Calculated properties

| formula | symmetry | system | method | remark | result |
|---|---|---|---|---|---|
| surface reaction Si₃H₈(ad) → SiH₃SiH₂(ad) + SiH₃(ad) on Si-terminated TiSi₂(021) (C49 phase, axis order a < c < b) | - | - | harmonic transition-state theory on RPBE//rev-vdW-DF2 | further bonds break past the saddle | 300 °C reverse rate constant per site at unit coverages, log10(k/s⁻¹) 3.8; log10 of the fraction of gas-phase collisions with the surface that lead to reaction at 300 °C -9.0 |
| polar orthorhombic (Pca21) HfO2 with Al on 12.5% of the cation sites and compensating vacancies on 3.12% of the O sites, with the dopants filling adjacent cation planes in turn, normal to the polar phase's b axis | - | stress-free, Hf28Al4O62 cell, uniform polarization reversal with the polar and spacer layers swapping roles | DFT (r2SCAN) | not checked against measurements; includes an atom's hop to another site; another path to the same state is lower | ferroelectric switching barrier 63.6 meV per formula unit |
| Si(110):H with one Si–H bond per top-layer atom | - | MoO2Cl2 adsorbed, cell footprint 1.25 nm² | r²SCAN+rVV10 | - | adsorption-induced change in cell dipole moment, positive with the positive end outward -0.14 e Å; zero-point vibrational energy correction to E_ads 0.01 eV; ΔS_ads (harmonic, 250 °C, 1 bar) -158 J/(mol K) |
| TiN(111) with a complete NH monolayer at the would-be N positions | - | C atom (in C6H18HfN3; bonded to 3 H and N; one of 6 alike) of the adsorbed product of the step N-H* + Hf(NMe2)4 → N-Hf(NMe2)3* + HNMe2, adsorption density 1.08 nm⁻² | RPBE ΔSCF on r²SCAN+rVV10 geometries | not checked against measurements; an idealized termination; the product may have lower forms; the hole is probably overscreened in this small cell | C 1s core-level shift relative to C bonded to 3 H and N in gas-phase Hf(NMe2)4 (adsorbate-free surface's work function added) -2.73 eV |
| single Cu-for-Si substitution in the top atomic layer of the Si-terminated (112) facet of tetragonal-phase WSi₂ | - | - | rev-vdW-DF2 | this method missed its lab check on pure metals | ΔE_sub (Cu from Cu(s), Si to Si(s)) 0.57 eV; segregation energy relative to the equivalent site 4.4 Å below the surface (negative if this site is favored) -0.96 eV |
| CH₂CH(CH₂)OH* on Ir(111) | - | - | optB88-vdW//rev-vdW-DF2 | the same calculation in rev-vdW-DF2 missed its lab check | energy of formation from CH₄(g), H₂O(g) and H₂(g) 1.74 eV |
| the gas-phase dissociation MoCl3(NCMe)2⁺ → MoCl2(NCMe)2 + Cl⁺ | - | NCMe: acetonitrile | ωB97M-V//ωB97X-D3(BJ) | not checked against measurements | ΔE_diss(0 K) 10.28 eV |
| adsorbed NH₂NH on Ru(0001) (cyclopentadienyl precoverage 1.9 nm⁻²) | - | 1.59 nm² of surface per periodic cell | rev-vdW-DF2 | this method missed its lab check on clean surfaces; the clean surface's cell may differ in width | adsorption energy difference from the bare surface (positive if weaker) 0.34 eV |
| 4H-silicon carbide | P6₃mc | Nb replacing C (Nb_{C}), 4H lattice with 1·10²⁰ cm⁻³ Nb_C(k) centers, off-site geometry, +2 charge state, 1 unpaired electron each, ignoring phonon scattering by electrons and holes, average over x, y and z | r²SCAN + T-matrix and Boltzmann transport | this method missed its lab check on dopants that give free carriers; the defect's scattering is probably a little low; leaves out scattering by the defect's spin or reorientation | lattice thermal conductivity at 300 K with a boundary scattering length of 20 nm 20.0 W/(m K); lattice thermal conductivity at 300 K with a boundary scattering length of 100 nm 35.5 W/(m K); lattice thermal conductivity at 300 K with a boundary scattering length of 1000 nm 57.1 W/(m K) |
| MoF₆ on an initially clean TiO₂(101) surface, anatase polymorph | - | coverage 0.86 per nm², reacted: split into MoF5 (on O and Ti) and F (on Ti), 1 Mo-F bond opened | ωB97M-V//r²SCAN+rVV10 | not checked against measurements; other products may be lower | energy change on reactive adsorption of the gas-phase molecule (negative if exothermic) -2.23 eV |
| Zn-Sn co-doped wurtzite AlN with 8.33% Zn and 8.33% Sn on the cation sites | - | no applied stress, one SQS realization with cell contents Al₄₀Zn₄Sn₄N₄₈ | hybrid DFT (HSE06) | the same calculation in r2SCAN+rVV10 missed its lab check | squared thickness-mode coupling factor k_t² 7.2 % |
| dissociative attachment process e + YCl₂I → I + YCl₂⁻ in the gas phase | - | - | PBE0-D3(BJ)//ωB97X-D3(BJ) | not checked against measurements | thermochemical threshold at 0 K 2.48 eV |
| the gas-phase dissociation WO2(NH2) → WO(NH2) + O | - | - | CCSD(T)//ωB97X-D3(BJ) | not checked against measurements | dissociation energy at 0 K 7.50 eV |
| wz-Al₀.₈₃Sc₀.₁₇N with a cation-site La concentration of 12.5% | - | zero stress, one Al₃₄Sc₈La₆N₄₈ special quasirandom structure (SQS), single-domain | DFT (r2SCAN) | the same calculation in r2SCAN+rVV10 missed its lab check | piezoelectric charge coefficient (d33) 13.9 pm/V; piezoelectric charge coefficient (d31) -5.6 pm/V; piezoelectric charge coefficient (d15) -5.8 pm/V; effective d33,f of a film clamped by its substrate, along c 8.57 pm/V |
| wurtzite zinc oxide | P6₃mc | As replacing Zn (As_{Zn}), charge +1, defect conc. 1E20 cm-3, w/o free-carrier scattering | r²SCAN + T-matrix and Boltzmann transport | this method missed its lab check on dopants that give free carriers; the longest shear waves are probably too slow | average defect scattering rate of 0.5 THz phonons from mass contrast alone 0.00027 ns⁻¹; average defect scattering rate of 1 THz phonons from mass contrast alone 0.0041 ns⁻¹ |
| C at the asymmetric 35.4° grain boundary (1 -4 1)/(-11 -4 5) (Σ27) in bcc Mo | - | lowest arrangement found, 3.17 solute atoms per nm² | RPBE | not checked against measurements; the solute changed the boundary's structure | mean solute segregation energy relative to the most stable bulk Mo site (negative for binding) -2.21 eV |
| m-phase ZrO₂ (P21/c) containing lutetium at 6.25% and tantalum at 6.25% of all cations | - | no applied stress, one SQS realization with cell contents Zr₂₈Lu₂Ta₂O₆₄ | hybrid DFT (HSE06) | not checked against measurements | calculated energy gap (counting any defect levels) 5.1 eV |
| 2H-molybdenum ditelluride | P6₃/mmc | Si replacing Mo (Si_{Mo}) | DD-RSH-CAM | a charge may not be stable | transition level ε(-1/-2) measured from the VBM 1.06 eV; transition level ε(-1/-2) measured down from the CBM 0.08 eV |
| the gas-phase dissociation PdOF → PdF + O | - | - | B2GP-PLYP-D3(BJ)//ωB97X-D3(BJ) | not checked against measurements | dissociation energy at 0 K 2.72 eV |
| the gas-phase ion-pair formation e⁻ + Hf(NH2)2(NMe2)2 → Hf(NH2)(NMe2)2⁺ + NH2⁻ + e⁻ | - | - | ωB97M-V//ωB97X-D3(BJ) | not checked against measurements | thermochemical threshold at 0 K 9.39 eV |
| amorphous In-Ga-Zn oxide (In:Ga:Zn = 1:3:6) | - | O atom (neighbours Ga at 1.87 Å (which has 4 O), Zn at 1.94 Å (4 O), In at 2.12 Å (5 O)), defect-free, quenched sample 1, 1 eV broadening, energy scale calibrated to ZnO's measured peak | LAK with a full core hole on r²SCAN geometries | not checked against measurements; a learned potential made the glass | O K-edge absorption cross section at the 1st of 3 peaks 0.92 Mb; oxygen K-edge photoabsorption cross section at peak 2 of 3 0.61 Mb; O K-edge XANES peak cross-section (peak 3 of 3) 0.53 Mb |
| H atom transfer from adsorbed CH₃N to the Al-terminated θ-CuAl₂(001) surface, leaving CH₂N* | - | - | RPBE//rev-vdW-DF2 | - | activation energy from the adsorbed reactant 1.39 eV |
| HfNi2Si2 | I4/mmm | - | RPBE | not checked against measurements | electron-phonon interaction constant lambda 0.297; λ_tr along the a axis 0.319; λ_tr along the c axis 0.334; Allen-Dynes logarithmic average phonon frequency 17.8 meV |
| amorphous oxide of In and Zn in the atomic ratio 5:1 | - | In atom (neighbours O at 2.12, 2.15, 2.16, 2.20, 2.25 and 2.49 Å; nearest metal Zn at 3.04 Å; 5.0 Å from the defect) at an O vacancy (charge +1; the missing O was bonded to 3 In; nearest metals In at 2.1 Å, In at 2.5 Å, In at 2.6 Å, In at 3.1 Å and In at 3.3 Å) | HSE06 on r²SCAN geometries | not checked against measurements; a learned potential made the glass; it may ionize in a larger cell; this method's Ga and In couplings were 30 to 70% too small in two measured radicals; the isotropic part lacks core polarization; this form is never the stable one in HSE06 | ¹¹⁵In isotropic hyperfine coupling constant 115 MHz; smallest-magnitude eigenvalue of the In-115 hyperfine matrix 113 MHz; principal ¹¹⁵In hyperfine coupling constant of intermediate magnitude 114 MHz; largest-magnitude eigenvalue of the In-115 hyperfine matrix 117 MHz |
| bixbyite indium oxide | Ia3̄ | F replacing O adjacent to N replacing O (F_{O}–N_{O}), charge +1, spin 1/2, about C1 symmetry, nucleus: In with 5 O at 2.13 to 2.26 Å and 1 N at 2.20 Å, 2.2 Å from the atom with the most spin | PBEsol on HSE06 geometries | - | C_Q(¹¹⁵In) -84.3 MHz; spin density integrated over the atom's Voronoi cell -0.005 electrons |
| the reaction RuCl2(CO)3* + SiI3* → RuCl(CO)3* + SiClI3* on Ru/Si-terminated CsCl-type RuSi(110) | - | - | rev-vdW-DF2 | this method puts whole depositions too far uphill | ΔE_rxn (species adsorbed separately) 1.07 eV |
| interstitial Cu in amorphous NbN | - | initial guess: largest voids, structure relaxed, mean across sites | DFT (r2SCAN) | not checked against measurements; a learned potential made the glass; the glass settled further at some sites | solution energy with bulk copper as the reference state 0.56 eV |
| α-alumina | - | F replacing O adjacent to Mg replacing Al (F_{O}–Mg_{Al}), defect charge of 0 | DFT (r2SCAN) | such values missed their lab check, which had only other elements | initial-state Al 2p core-level shift ΔE_B with respect to the perfect crystal for the atom at 2.4 Å from the defect centre 0.29 eV; initial-state Al 2p core-level shift ΔE_B with respect to the perfect crystal for the atom at 2.6 Å from the defect centre 0.37 eV; initial-state Al 2p core-level shift ΔE_B with respect to the perfect crystal for the atom at 2.8 Å from the defect centre 0.41 eV; initial-state Al 2p core-level shift ΔE_B with respect to the perfect crystal for the atom at 3.2 Å from the defect centre -0.18 eV |
| ditantalum nitride | P3̄1m | V_Ta–Cl complex, relative to the vacancy-free host, Cl adjacent to 5 Ta and 4 N, HCl as Cl source and H₂ as by-product, pure Ta as reservoir for the removed Ta | PBEsol on rescaled r²SCAN geometries | not checked against measurements | solution energy without ZPE correction 4.06 eV; heat of solution with the ZPE correction calculated in r2SCAN 4.05 eV |
| α-AuSe | C2/m | r2SCAN structure, axes b < c < a | r²SCAN + Boltzmann transport with a constant mean free path | this method missed its lab check; without dispersion, so weakly bound layers or chains may lie too far apart; the bands' parts of the mean Hall coefficient nearly cancel, so unequal scattering could change even its sign; so anisotropic that a polycrystal's value can lie far from the mean; numerically unsure, as it hardly conducts in one direction | Hall carrier density at 295 K from the absolute value of the average Hall coefficient 0.625 ×10²² cm⁻³ |
| indium arsenide | F4̄3m | interstitial Na at the (110) antiphase boundary, after a lateral shift from the ideal structure, charge state +1 | DFT (r2SCAN) | - | Bader charge of Na at the lowest-energy site in the fault 0.81 e; d_min(Na–X) at the minimum-energy site in the fault, X = any neighbouring atom 2.839 Å; Bader charge of Na far from the fault 0.80 e; Na nearest-neighbour distance far from the fault plane 2.707 Å |
| yttrium-doped ZrO₂, monoclinic P21/c polymorph, 6.25% cation-site substitution, 1.56% of O sites vacant as compensation | - | ε_xx = ε_yy = -1% referred to the polar phase's (001) plane, this phase's own lowest-energy orientation, one SQS realization, Zr₃₀Y₂O₆₃ | DFT-PBEsol | not checked against measurements | shortest pseudocubic lattice parameter 5.015 Å; middle pseudocubic lattice parameter 5.213 Å; longest pseudocubic lattice parameter 5.356 Å |